Simulation summary

r2SCAN run on FeOsO₄ (Cmmm, No. 65) finished: density = 8.13 g/cm³, cohesive energy = 5.38 eV/atom, states at Fermi level = 0.20 per eV per atom
r2SCAN run on ZrNb2Ni2B4 (Immm) finished: density = 7.45 g/cm³, energy above competing phases = 46 meV/atom, cohesive energy = 6.56 eV/atom, states at Fermi level = 0.26 per eV per atom